Calculated properties

orthorhombic Cs2PdSe2 (No. 71); r²SCAN+rVV10; stiffness coefficient c11: 84.4 GPa; stiffness coefficient c12: 20.4 GPa; stiffness coefficient c13: 14.9 GPa; stiffness coefficient c22: 40.7 GPa; stiffness coefficient c23: 21.1 GPa; stiffness coefficient c33: 52.6 GPa